Computed values

- Li2CoOF2 (P4/nmm): PBE+U net magnetic moment 0.0 μB/atom
- FeGeSi (Fmmm, No. 69), +3% equibiaxial strain in (001): DFT (PBEsol) net magnetic moment 0.0 μB/atom
- Cr3PtN (Pm-3m), spins ferromagnetic: rSCAN net magnetic moment 1.3 μB/atom
- Co2FeCd (Fm-3m, No. 225), with the lattice vectors of Co2FeAl: revPBE net magnetic moment 1.3 μB/atom
- tetragonal La2CoO4 (I4/mmm): DFT (PBEsol) net magnetic moment 0.3 μB/atom
- Mo4InSe8 (F-43m, No. 216): DFT (PBE) net magnetic moment 0.0 μB/atom
- CoNi3 (P63/mmc, No. 194): SCAN net magnetic moment 1.0 μB/atom; vs expt.: CoNi3 (Fm-3m): saturation moment per atom 0.9 μB (extrapolated to 0 K and infinite field, magnetic induction)
- Pb2FeNbO6 (Pmm2): DFT (r2SCAN) net magnetic moment 0.5 μB/atom
- Ti2Nb3CrN6 (Cm, No. 8): hybrid DFT (HSE06) net magnetic moment 0.2 μB/atom
- Sr2TiMnO6 (P4/mmm): TPSS (remark: not the ground state) net magnetic moment 0.3 μB/atom
- RuCoAg2 (Fm-3m): WC net magnetic moment 0.8 μB/atom
- Ti2Hf2VN5 (I4mm, No. 107): RPBE net magnetic moment 0.1 μB/atom
- bcc iron: TPSS net magnetic moment 2.4 μB/atom; vs expt.: saturation moment per atom 2.2 μB (bulk)
- CdMn3Se4 (P3m1, No. 156), +0.8% equibiaxial strain in (0001): PBE0 net magnetic moment 1.9 μB/atom
- MoSn3S8 (R-3m, No. 166), -1.2% equibiaxial strain in (11-20): r2SCAN+rVV10 net magnetic moment 0.2 μB/atom
- EuCu12Zn (Fm-3c, No. 226): PBE+U net magnetic moment 0.5 μB/atom
- TiBiFe2O6 (R3, No. 146): PBE+U (remark: not the ground state) net magnetic moment 0.9 μB/atom
- B1 erbium monosulfide: WC (remark: not the ground state) net magnetic moment 1.1 μB/atom
- Fe7Pt8Ni (Cmmm, No. 65), external pressure of 16 GPa: DFT (PBE) net magnetic moment 1.5 μB/atom
- TiTaNbCo9 (Amm2, No. 38): DFT (PBE) (remark: doubtful) net magnetic moment 0.4 μB/atom
- Hg3FeO3F3 (P1, No. 1): PBE+U net magnetic moment 0.0 μB/atom
- Mn2FePt9 (P4/mmm, No. 123): WC net magnetic moment 1.1 μB/atom
- Mn2SeTe (Cm): HSEsol net magnetic moment 0.0 μB/atom
- CdMnSSe (Cm), +3.6% shear strain between [010] and [001]: DFT (r2SCAN) net magnetic moment 0.0 μB/atom